Within r2SCAN+rVV10, BaSrCa2Sb2O in I4mm is found to have a me* (∥ ab) of 0.16 mₑ and a me* along c of 1.1 mₑ.